DFT results

At the r²SCAN+rVV10 level, vacancy-compensated Gd-doped Pca2₁ ZrO$_{2}$, Gd on 6.25% of cation sites and vacancies on 1.56% of O sites ((111) film, 0% epitaxial strain, one Zr$_{30}$Gd$_{2}$O$_{63}$ SQS supercell) shows a mean Bader charge of Gd of 2.21 e, a mean Bader charge of Zr of 2.69 e and a mean Bader charge of O of -1.35 e.
According to r²SCAN+rVV10, vacancy-compensated Gd-doped Pca2₁ Hf$_{0.5}$Zr$_{0.5}$O$_{2}$, Gd on 6.25% of cation sites and vacancies on 1.56% of O sites ((001) film, -3% epitaxial strain, one Hf$_{15}$Zr$_{15}$Gd$_{2}$O$_{63}$ SQS supercell) has a mean Bader charge of Gd of 2.19 e, a mean Bader charge of Hf of 2.72 e, a mean Bader charge of Zr of 2.68 e and a mean Bader charge of O of -1.35 e.